Computed values

1. PbHfB2O6 (R-3), temperature: 300: Boltzmann equation in PET-MAD, on a structure that the potential relaxed and DFT didn't mean LTC at room temperature (phonon Boltzmann equation, machine-learned force field) 2.42 W/mK, largest principal value of the lattice thermal conductivity tensor at room temperature (machine learning interatomic potential, phonon BTE) 2.58 W/mK, min. principal κL (300 K, BTE, MLIP) 2.08 W/mK, κL,max/κL,min at room temperature (MLIP, BTE) 1.24, orientation-averaged phonon thermal conductivity at room temperature excluding phonon-isotope scattering (BTE with MLIP force constants) 2.44 W/mK, average phonon broadening relative to mode frequency at room temperature from the BTE with a machine-learning force field 3.03 %
2. PrW4Si2 (Cmmm): r2SCAN average volume per atom 18.6 Å³/atom